AlGaInSb3 (No. 156) by PET-MAD-S 1.6 (machine-learned potential) -> formation energy -0.23 eV per atom
Cd4SSe3 (Cm) by revPBE (remark: doubtful: it includes the strain energy of another functional's geometry) -> formation energy -0.54 eV per atom
Mg2Na4SeS3 (No. 1) by LAK (remark: doubtful: it includes the strain energy of another functional's geometry) -> formation energy -1.34 eV per atom
Zr3SrBa2O9 (No. 123) by GGA-PBE -> formation energy -3.29 eV per atom
PtPdS2 (No. 12) by DFT-LDA -> formation energy -0.41 eV per atom
α-LiSiNO by PBE+D3(BJ) -> formation energy -1.97 eV per atom
AgHP2O6 (No. 155) by PBE+D3(BJ) -> formation energy -0.78 eV per atom
In8Te3Se3S2 (No. 156) by r2SCAN+D4 (remark: doubtful: it includes the strain energy of another functional's geometry) -> formation energy -0.57 eV per atom